Computed values

At the r²SCAN level, the recoil ejection of S from the surface of WS₂ (monolayer) (kick 25° from the outward normal at a random open azimuth to the S atom, which has 3 S-W bonds to the surface and is outermost, 1.39 nm² cell at 0 K) shows a mean length of its S-W bonds to the surface (before the kick) of 2.40 Å, a Bader partial charge on the recoil sulfur atom before it is kicked of -0.63 e and a mean Bader charge on the bonded W neighbors before the kick of 1.25 e.